DFT results

NiIn4 [Ccce] by DFT (PBE) -> density of states within about 0.4 eV of the Fermi level 0.497 states/eV per atom
W6MoN7 [P-6m2] by DFT (PBEsol) -> density of states within about 0.4 eV of the Fermi level 0.511 states/eV per atom
Mn [Fmmm] by DFT (r2SCAN) -> density of states within about 0.4 eV of the Fermi level 1.157 states/eV per atom, largest spin moment on one atom 2.391 μB; vs experiment: Mn (α-Mn, I-43m): ordered moment 1.9 μB (for Mn, first of four inequivalent moments)
NiPd3Si8 [Cmmm] by DFT (PBEsol) -> density of states within about 0.4 eV of the Fermi level 0.316 states/eV per atom
Ba2Si3Ge [C222] by DFT (r2SCAN) -> density of states within about 0.4 eV of the Fermi level 0.311 states/eV per atom
Ni3Co4Fe7 [P4/mmm] by DFT (PBE) -> density of states within about 0.4 eV of the Fermi level 0.942 states/eV per atom, spin polarisation near the Fermi level -62.43 %, largest spin moment on one atom 2.783 μB
In2SbBi [P4mm] by PBE+D3(BJ) (remark: doubtful) -> density of states within about 0.4 eV of the Fermi level 0.280 states/eV per atom
TiZrNbHfO8 [I-4], (001) biaxial strain, ε∥ = +3.6%, ε⊥ = 0 by DFT (PBE) (remark: doubtful) -> density of states within about 0.4 eV of the Fermi level 0.335 states/eV per atom, spin polarisation near the Fermi level 32.35 %, energy relative to the unstrained cell 41.40 meV/atom
RbTe2Se6 [R-3m] by DFT-LDA -> density of states within about 0.4 eV of the Fermi level 0.549 states/eV per atom
V2CuS4 [Fd-3m], at 1.5 GPa by vdW-DF-cx -> density of states within about 0.4 eV of the Fermi level 0.828 states/eV per atom, spin polarisation near the Fermi level 59.98 %, largest spin moment on one atom 1.289 μB
B2 YMg [Pm-3m], CsCl-type input structure by DFT (PBEsol) -> density of states within about 0.4 eV of the Fermi level 1.050 states/eV per atom, shear modulus (Hill average) 20.99 GPa, Young's modulus (Hill average) 54.22 GPa, elastic constant C11 53.61 GPa, elastic constant C12 38.30 GPa, elastic constant C44 40.06 GPa; vs experiment: shear modulus 26.8 GPa (Voigt average from measured stiffnesses), C11 53.3 GPa, C12 36.4 GPa, C44 39 GPa
GaV4Te8 [F-43m] by DFT (r2SCAN) -> density of states within about 0.4 eV of the Fermi level 0.414 states/eV per atom, spin polarisation near the Fermi level 85.70 %, largest spin moment on one atom 1.968 μB
Sn3Ge2C9 [R3m] by LAK -> density of states within about 0.4 eV of the Fermi level 0.109 states/eV per atom
Al3Ti3C5 [P6_3/mmc], biaxial ε∥ = +2%, (0001) plane by DFT (PBEsol) -> density of states within about 0.4 eV of the Fermi level 0.147 states/eV per atom, energy relative to the unstrained cell 12.37 meV/atom, mean in-plane stress, positive in tension 9.588 GPa
Al5W [P6_322] by DFT (PBEsol) -> density of states within about 0.4 eV of the Fermi level 0.174 states/eV per atom
Sn2CoAu [P3m1] by SCAN -> density of states within about 0.4 eV of the Fermi level 0.614 states/eV per atom